sodium lithium niobium selenide NaLiNb₂Se₄ (P-3m1, no. 164), (10-10) slab, film thickness 6.1 Å
functional: DFT-r2SCAN
surface energy γ: 1.07 J m⁻²

barium silver gold sulfide BaAgAuS₂ (C2/m, no. 12), Baᵢ× center, 30-atom supercell, elemental reference states
functional: optB88-vdW
remark: doubtful: it includes the strain energy of another functional's geometry
defect formation enthalpy ΔH_f: 0.07 eV

Co4Ga3Ge (P4/mmm), (110) surface, 10.0 Å film
functional: DFT-PBEsol
average nearest-neighbour interatomic distance: 2.396 Å
film thickness measured between the outermost atomic centers: 8.519 Å
minimum atomic pair distance r_min: 2.304 Å

intermetallic MgSc₂Ru₄Al (P4/mmm, no. 123)
functional: DFT (LDA)
density of states within about 0.4 eV of the Fermi energy: 0.996 states/eV per atom

lanthanum rhodium indium silicide La₃RhIn₃Si₂ (P31m, no. 157), Pb_In center, sublattice concentration 1/9
functional: r²SCAN+SOC
remark: doubtful: it includes the strain energy of another functional's geometry
energy of substitution: 0.60 eV

CaCr2Se4 (P2/m), Ti substituting for Cr (site 2 of 2), 1 in 8
functional: PBE0
calculated largest gap near E_F: 1.747 eV
calculated energy gap between occupied and unoccupied states: 1.747 eV
net spin magnetization integrated over the cell: 22 Bohr magnetons
largest on-site spin moment: 3.168 Bohr magnetons

sodium zirconium oxide NaZr₃O₆ (Cm, no. 8)
functional: vdW-DF
density of states within about 0.4 eV of the Fermi energy: 0.354 states/eV per atom

lanthanum iridium zinc germanide La₂Ir₃ZnGe₄ (C222, no. 21), V_La× center, 30 atoms/cell
functional: vdW-DF-C09
density of states within about 0.4 eV of the Fermi energy: 0.534 states/eV per atom

W3Mo2S7Se3 (Cm), P substituting for S (site 5 of 7), 1 in 14
functional: PET-OMat-S+D3(BJ) (machine-learned potential)
energy of substitution: 1.46 eV

intermetallic MgIr₄NiGa₂ (P4/mmm, no. 123), V_Ir× center, 32-atom supercell, elemental reference states
functional: OFR2
remark: doubtful: it includes the strain energy of another functional's geometry
defect formation enthalpy ΔH_f: 0.93 eV

scandium copper telluride Sc₄CuTe (P2₁/m, no. 11), S_Te center, sublattice concentration 1/4
functional: DFT-r2SCAN
energy of substitution: -0.70 eV

iron aluminum germanide Fe₂AlGe (P4/mmm, no. 123), Al_Ge× center, 32 atoms/cell
functional: DFT-PBEsol
density of states within about 0.4 eV of the Fermi energy: 0.907 states/eV per atom
spin polarization near the Fermi level: -18.44 %
largest on-site spin moment: 0.241 Bohr magnetons

calcium copper arsenide CaCu₄As₂ (R-3m, no. 166), Hg_Cu center (next to 4 As and 6 Cu), sublattice concentration 1/16
functional: DFT-PBEsol
density of states within about 0.4 eV of the Fermi energy: 0.203 states/eV per atom

BaRh2In (R-3m)
functional: vdW-DF-C09
calculated bandgap energy: 0.00 eV

intermetallic Sc₂Cu₂Sn (Cmmm, no. 65)
functional: SevenNet-0 (machine-learned potential)
V/N: 18.4 A^3/atom

magnesium zinc selenide MgZn₂Se₃ (I-4m2, no. 119), (100) slab, film thickness 10.1 Å
functional: r²SCAN+D3(BJ)
conduction band minimum below the vacuum level: 3.49 eV